Calculated properties

intermetallic La2Pd2Au3 in C2/m, biaxially strained by +1.5% in the (010) plane
functional: GGA-PBEsol
calculated Eg: 0.0 eV

tetragonal WO3 in P4/ncc, +3.6% uniaxial strain along [100], other dimensions held
functional: HSE06
calculated Eg: 1.6 eV
expt.: unstrained WO3 (monoclinic, P21/c): band gap = 2.8 eV

Mg5HgS4Se2 in P3m1, biaxially strained by -1.5% in the (11-20) plane
functional: B1WC
calculated Eg: 2.2 eV

Au2Ge (gold germanide) in Fm-3m
functional: HSE06
calculated Eg: 0.0 eV

Mg2HfGeO6 in R3, +1.2% uniaxial strain parallel to [0001]
functional: MN12-SX
calculated Eg: 5.8 eV

C2ClNO in P-1
functional: HSE06+D3
calculated Eg: 5.1 eV

intermetallic CsKGa2Pb2 in P4mm
functional: TPSS
calculated Eg: 0.0 eV

Zn3SnHg2S6 (zinc tin mercury sulfide) in P1
functional: DD-r2SCANH
calculated Eg: 1.7 eV

intermetallic VCr2Mn3 in P4/mmm, strained +2.25% in shear between [001] and [110]
functional: SOGGA
calculated Eg: 0.0 eV

SnGe5Se12 in C2, +2% strain along [100], no Poisson relaxation
functional: HSE06
calculated Eg: 2.5 eV

stannite Cu2ZnSiS4 in I-42m, +1.6% biaxial strain in the (110) plane, other dimensions held
functional: HSE06
calculated Eg: 2.4 eV
expt.: unstrained Cu2ZnSiS4 (wurtz-stannite, Pmn21): band gap = 2.99 eV (indirect, E perpendicular to c, extrapolated to 0 K)

C14H12Br4 in P-1, pressurized to 0.5 GPa
functional: LDA
calculated Eg: 2.4 eV

SrTi3O7 (strontium titanium oxide) in P21/m, +2% strain along [100], no Poisson relaxation
functional: AM05
calculated Eg: 2.5 eV

Lu3RhO in R-3c
functional: PBEsol+DMFT
calculated Eg: 0.0 eV

ClF in P21/c
functional: HSE06+D3(BJ)
calculated Eg: 3.8 eV

intermetallic Ca4Ni4Pb in C2/m
functional: HSE06
calculated Eg: 0.0 eV

Rb2Ag2HfS4 (rubidium silver hafnium sulfide) in C222
functional: GW (G0W0 from HSE06)
calculated Eg: 3.4 eV

WAl2Mo2C5 (tungsten aluminum molybdenum carbide) in R3m
functional: r²SCAN
calculated Eg: 0.0 eV

MgCd3O4 (magnesium cadmium oxide) in Pmmm, biaxially strained by +3% in the (001) plane
functional: AM05
calculated Eg: 0.0 eV

ZrAl3-type Pd3In, biaxially strained by +1% in the (001) plane
functional: LDA
calculated Eg: 0.0 eV

Ir3Si2 in P-3m1, -2% biaxial strain in the (0001) plane
functional: HSE06
calculated Eg: 0.0 eV

intermetallic ZrRhAl5 in P4/mmm
functional: r²SCAN
calculated Eg: 0.0 eV

TaNb2N3 (tantalum niobium nitride) in R32
functional: optB88-vdW
calculated Eg: 0.0 eV

Rb2InBiBr6 (rubidium indium bismuth bromide) in R3
functional: r²SCAN
calculated Eg: 1.7 eV